We ran LC-ωPBE-D3(BJ)/SMD//B3LYP-D4 on the acid hydrolysis of the Si–Br bond in Si(SiH₃)₃–Br (a cluster model of halogen-etched silicon) by H₃O⁺ in aqueous solution (3 additional explicit H₂O, etchant at 1 mol L⁻¹, associative reaction path) (remark: this method missed its lab check; a structure keeps a stray imaginary mode; probably too high, as the hydronium must stay beside the bond) and found that its Gibbs free energy of association of the separated reactants into the reactant complex at 25 °C is 30.6 kJ/mol. When Pd on Si's site in beta-Si3N4 (P63/m) (net spin 1 μB at charge +1 and 2 μB at charge 0) is calculated with hybrid DFT (HSE06) (remark: the spin is unsure; such barriers missed their lab check, and real ones can be far lower), the classical barrier for hole capture at charge state 0 (configuration-coordinate diagram) is 0.02 eV and the Marcus barrier height for hole trapping at the defect with charge 0 is 0.02 eV. We ran RPBE//rev-vdW-DF2 on the reaction Ni(cyclo[CCHCHCHCH])(Cp)* → Ni(Cp)* + cyclo[CCHCHCHCH]* on Ni/Si-terminated NiSi(111) (remark: this method puts whole depositions too far uphill) and found that its ΔE_rxn (species adsorbed separately) is -0.65 eV. When an indium-site vacancy in indium gallium zinc oxide (P2/m) (Ga and Zn ordered in rows, charge 0, spin 1/2, on the In site with 6 O at a mean 2.19 Å, about C1 symmetry, nucleus: O with 1 Ga at 1.87 Å and 2 Zn at 1.95 to 1.97 Å, 3.55 Å from the atom with the most spin) is calculated with r2SCAN on HSE06 geometries (remark: the state is in doubt; in a test radical the isotropic part was over 25% off the all-electron value), the isotropic ¹⁷O hyperfine constant A_iso is -4.88 MHz and the A_dip(¹⁷O) (A∥ = A_iso + 2A_dip) is -3.30 MHz. When zirconium diffusing interstitially in zinc blende SiGe (an ordered alloy, path: the lowest for long-range travel, charge 0) is calculated with hybrid DFT (HSE06) (remark: not checked against measurements), the E_mig is 2.12 eV, the migration volume ΔVm = ∂Em/∂P is 11.9 Å³, the biaxial strain sensitivity of the activation energy for migration, (001) plane, tension positive, signed minimum over orientations is -136 meV/%, the highest slope of migration energy vs. tensile biaxial strain in the (001) plane among hop orientations is -50 meV/%, the minimum strain derivative of the migration barrier over orientations, uniaxial stress along [110] (tensile strain positive) is -119 meV/% and the maximum strain derivative of the migration barrier over orientations, uniaxial stress along [110] (tensile strain positive) is 45 meV/%. When the pre-reaction complex of the gas-phase reaction Si(OCH₃)₃(CH₂CH₂CH₃) + SiF(OSiH₃)₃ → SiF(OCH₃)₂(CH₂CH₂CH₃) + Si(OCH₃)(OSiH₃)₃ (singlet; second reactant: a molecular model of a fluoride; surface modeled: silica) is calculated with ωB97X-D3(BJ), the d(Si–O) for the bond broken by the reaction is 1.65 Å, the Mayer bond order of the reaction's scissile Si–O bond is 1.08, the d(Si–F) for the bond broken by the reaction is 1.59 Å, the Mayer bond order of the reaction's scissile Si–F bond is 1.17, the Si–F separation for the bond created by the reaction is 3.89 Å and the Si–F Mayer BO (bond made in the reaction) is 0.00. We ran r2SCAN+rVV10 on a nonpolar o-phase (Pbcn) ZrO₂ (001) film with 4 layers of metal ions and vacuum on both sides (hkl relative to a 5.0 Å × 5.6 Å × 5.2 Å cell, unpassivated) (remark: not checked against measurements; the Pbcn crystal isn't quite a minimum; the film left that phase as it relaxed, and what it became depends on the search) and found that its surface excess energy per unit area relative to the parent crystal, averaged over both sides is 1.696 J m-2, its total energy relative to the bulk m-phase (P21/c) is 889.8 meV per cation and its absolute difference in E_vac between the top and bottom surfaces is 0.00 eV. When interstitial H in amorphous In-Ga-Zn-O with an In:Ga:Zn atomic ratio of 5:1:6 (162-atom cell, configuration 3) is calculated with DFT (r2SCAN) (remark: a learned potential made the glass; not checked against measurements; the RPA puts such levels lower in energy), the level depth EC − ε(+1/-1) with each charge at its own most stable site (charge -1 limited to the hydride form) is -1.22 eV and the energy separation EC − ET for the +1/-1 transition between the lowest-energy sites of the two charge states is -0.84 eV. When interstitial Fe in InAl7N8 (Cm) (an ordered alloy, with chemical potentials relative to the elements of -0.05 eV for Fe) is calculated with r2SCAN with HSE06 band edges (remark: a lower state may be missing; not checked against measurements), the defect formation energy ΔHD,q (q = +2, EF = EV) is 0.34 eV, the defect formation energy ΔHD,q (q = +1, EF = EV) is 2.77 eV, the defect formation energy ΔHD,q (q = 0, EF = EV) is 6.21 eV, the defect formation energy ΔHD,q (q = -1, EF = EV) is 11.00 eV, the defect formation energy ΔHD,q (q = -2, EF = EV) is 16.15 eV and the defect formation enthalpy with the Fermi energy at midgap is 4.87 eV. When the reaction Rh(acac)* + H* → Rh* + Hacac* on Si-terminated MnP-type RhSi(011) (axes b < a < c) (Hacac: acetylacetone (enol), acac: acetylacetonate) is calculated with harmonic transition-state theory on RPBE//rev-vdW-DF2 (remark: the saddle is only one stage's, and another may be higher; the barrier may be far too high, as the path may not begin at the reactant's lowest pose; DFT didn't follow the whole path), the log10 of the forward rate constant in site⁻¹ s⁻¹ at 200 °C and unit coverages is -1.3, the log10 of the forward rate constant in site⁻¹ s⁻¹ at 300 °C and unit coverages is 1.5, the log10 of the forward rate constant in site⁻¹ s⁻¹ at 400 °C and unit coverages is 3.5 and the log10 kb (s⁻¹ per site, unit coverages) at 300 °C is 12.0. When the gas-phase dissociation AlMe2(GeH3)⁺ → AlMe2 + GeH3⁺ is calculated with ωB97M-V//ωB97X-D3(BJ) (remark: not checked against measurements), the dissociation energy D_0 is 2.63 eV. When the decomposition of adsorbed TaF₃ to adsorbed TaF₂ and adsorbed F on the nitrogen-terminated (10-11) face of ε-TaN is calculated with optB88-vdW//rev-vdW-DF2 (remark: the same calculation in rev-vdW-DF2 missed its lab check), the intrinsic activation energy of the surface step, from the adsorbed reactant is 0.42 eV and the transition-state level on the energy profile, with the gas-phase reactant as zero is -4.47 eV. When Rh growth on Rh(111) by thermal ALD with alternating Rh(cod)(acac) and H₂ exposures (doses: 10 Pa for 2 s then 100 Pa for 10 s, with 5 s purges, acac: acetylacetonate, cod: 1,5-cyclooctadiene) is calculated with a mean-field microkinetic model on optB88-vdW//rev-vdW-DF2 (worse than guessing on published processes) (remark: this model missed its lab check; the model has no sink for the precursor's carbon, so any that stays limits growth; no sign that the precursor is stable), the upper bound of the ALD temperature window, 50–400 °C scan is 400 °C. We ran ωB97M-V/C-PCM//B3LYP-D4 with no outer waters on [Ga(H₂O)₆]³⁺ + H₂NSO₃⁻ ⇌ [Ga(H₂NSO₃)(H₂O)₅]²⁺ + H₂O in water (ligand, in any protonation state: sulfamate) (remark: the same calculation in ωB97M-V/SMD missed its lab check) and found that its log10 of the complex formation constant at 25 °C is 11.8. When the reaction Cl* + H* → HCl(g) (recombinative desorption) at neighbouring atoms of two dimers in one row (Si-Cl and Si-H) on H-passivated Si(001)-2×1, except at the reaction site, with a single As atom in the closest non-bonded top-layer site of the same type (bare As (no H), cell area 2.36 nm²) is calculated with HSE06-D3(BJ)//r2SCAN+rVV10 (remark: not checked against measurements), the reaction energy to the separated products is 3.14 eV, the reaction energy to the adsorbed products, before desorption is 2.89 eV and the desorption energy of the gas-phase product is 0.25 eV. When a C atom (in CF; bonded to F, and to O and Al of the surface) of reacted CF2 (split into CF (on Al and O) and F (on Al)) on bare α-Al2O3(0001) (coverage 0.73 per nm²) is calculated with HSE06 ΔSCF on r2SCAN+rVV10 geometries (remark: its lab check passed, but had no case like this; other products may be lower; less sure, as electrons probably drifted into a level that the hole pulls down), the carbon 1s ionisation energy referred to the adsorbate-free surface's vacuum level after calibration against a single measured line is 294.31 eV. When gaseous GeF⁻ (anion of: fluorogermylidyne radical) is calculated with ωB97M-V//ωB97X-D3(BJ), the 2S+1 (ground state) is 3. When the gas-phase reaction Si(OCH3)3(CH2CH2CH3) + SiH3NHSiH3 → Si(OCH3)2(N(SiH3)2)(CH2CH2CH3) + CH3OH (second reactant: a molecular model of an imide bridge; surface modeled: silicon nitride) is calculated with PW6B95-D3(BJ)//ωB97X-D3(BJ) (remark: not checked against measurements), the enthalpy of activation at 298 K (singlet pathway, from separated reactants) is 121.1 kJ/mol. When the transition state for gas-phase ligand exchange between SiCl₄ and SiH₂I₂ to give SiCl₃I and SiH₂ClI (along the singlet reaction coordinate) is calculated with ωB97X-D3(BJ), the magnitude of ν_imag is 129 cm^-1 and the net Hirshfeld charge on the first reactant moiety is -0.18 e. When gaseous PH2F (name: fluorophosphine) is calculated with ωB97M-V//ωB97X-D3(BJ) (remark: not checked against measurements; the ion is at best metastable), the adiabatic electron affinity Eea is -0.46 eV and the VDE of the anion is 0.71 eV. We ran PBEsol on r2SCAN geometries on slip by 1/3[2-1-10] on the (0001) plane in carborundum (P6₃mc) (n-type 4H, shuffle set, electron carrier density 2×10²⁰ e⁻/cm³) (remark: not checked against measurements) and found that its unstable SFE with out-of-plane relaxation only is 3799 mJ/m². When Sc/V co-substituted rutile TiO₂ (1 Sc and 1 V per 8 f.u., each replacing one Ti) (most stable configuration found, fully relaxed cell, P1 symmetry, parent rutile axes a ≤ b, monodomain response at 0 K and fixed strain) is calculated with r2SCAN+rVV10 with PBEsol's Born charges and ε∞ (remark: this method missed its lab check; the cell is polar, so this may be a frozen ferroelectric's response; undoped rutile TiO2 comes out much too soft), the lowest principal value of the static dielectric constant κ is 51.6, the intermediate principal static dielectric constant is 61.9 and the largest principal static dielectric constant is 74.5. We ran B2GP-PLYP-D3(BJ)//ωB97X-D3(BJ) on the gas-phase dissociation Mo(NCMe)2 → Mo(NCMe) + MeCN (NCMe: acetonitrile) (remark: not checked against measurements) and found that its bond dissociation energy at 0 K is 0.48 eV. When polar orthorhombic (Pca21) Hf0.5Zr0.5O2 (stress-free, one quasi-random Hf16Zr16O64 cell, single domain, axis 1 the long one and 3 along the polarization as counted from fluorite) is calculated with hybrid DFT (HSE06) (remark: not checked against measurements), the elastic modulus C11 is 370 GPa, the elastic modulus C22 is 415 GPa, the elastic modulus C33 is 407 GPa, the elastic modulus C23 is 133 GPa, the elastic modulus C13 is 105 GPa and the elastic modulus C12 is 141 GPa. We ran harmonic transition-state theory on optB88-vdW//rev-vdW-DF2 on the reaction SiH* → H* + Si* on Mo(110) precovered with 10.7 O per nm² (1.12 nm² cell) (remark: the same calculation in rev-vdW-DF2 missed its lab check on clean surfaces' barriers; the layer rearranges into a lower form than its reference; the layer has a lower arrangement that the search missed; the barrier may be far too high, as the path may not begin at the reactant's lowest pose; the layer rearranges into a higher form than its reference, and a lower one may exist; the saddle is mainly another motion than the bond's breaking) and found that its log10 kb (s⁻¹ per site, unit coverages) at 300 °C is 9.7. We ran r2SCAN+rVV10 on the band of the antisymmetric C-H stretch of CH3 bonded to N (the lower in wavenumber of 2 such; 5 modes per cell) at the reacting site after the step Si-H* + Hf(NEtMe)4 → Si-Hf(NEtMe)3* + HNEtMe on Si(100)-(2×1), with one H on each dimer atom (1.2 nm² cell) (remark: not checked against measurements; this method's intensities are noisy on Si and Ge, and weak ones by twofold or more; the product may have lower forms) and found that its IR intensity per cell from the dynamic dipole normal to the surface is 44 km/mol. We ran r2SCAN+rVV10 on Y(MeCp)3 adsorbed on bare Cu(111) (adsorbed without dissociation, 0.67/nm²) and found that its E_def,surf is 0.05 eV, its adsorbate deformation energy is 0.14 eV, its adsorbate-surface interaction energy relative to the deformed fragments is -1.50 eV and its dispersion component of the adsorption energy from the nonlocal correlation functional is -0.82 eV. We ran transition-state theory on HSE06-D3(BJ)//r2SCAN+rVV10 on the reaction O-H* + HfCp2Me2 → O-Hf(C5H5)2Me* + CH4 (HfCp2Me2 = bis(cyclopentadienyl)dimethylhafnium) at a full inhibitor layer of aniline (bound by aniline + OH* → C6H6N* + H2O; 4.2 per nm²) on non-crystalline HfO₂ with 6.7 surface OH groups per square nanometer (A = 1.19 nm², P = 10 Pa) (remark: not checked against measurements; from a constrained structure, not a true saddle; one patch of a glass that a learned potential made; with estimated vibrations) and found that its log10 k_fwd (k_fwd in s⁻¹, adsorbed reactant) at 250 °C is -45.3. When an SnS-type monolayer of SnSe (at +1% biaxial strain, relaxed from a polar start) is calculated with DFT (LDA) (remark: not checked against measurements), the VBM relative to the vacuum level above is -4.425 eV and the conduction band edge with respect to the vacuum level above the slab is -3.741 eV. When the Ru(cyclo[CH₂CHCHCHCHCH])(C₆H₆) surface species on (0001)-oriented ruthenium is calculated with optB88-vdW//rev-vdW-DF2 (remark: the same calculation in rev-vdW-DF2 missed its lab check), the E_form (ref. Ru(s), CH₄(g), H₂(g)) is 10.32 eV. When the gas-phase dissociative ionization e⁻ + GaCl2(StBu) → GaCl2 + StBu⁺ (rearranged) + 2 e⁻ is calculated with ωB97M-V//ωB97X-D3(BJ) (remark: not checked against measurements), the 0 K thermochemical limit for the reaction is 9.63 eV. We ran HSE06 on r2SCAN geometries on an In atom (bonded to 5 O; 3.21 Å from the defect) at interstitial H (charge -1; as a hydroxyl; nearest metals Zn at 2.5 Å, Zn at 2.5 Å, Zn at 2.6 Å, In at 2.7 Å and In at 2.7 Å) in a-InGaZnO (In:Ga:Zn = 2:1:3) (remark: such values missed their lab check, which had only other elements; a learned potential made the glass; metals trap two of the electrons, and in HSE06 such forms are almost never as stable as charge +1; includes a lasting rearrangement of the glass) and found that its QCC C_Q for In-115 is 300 MHz.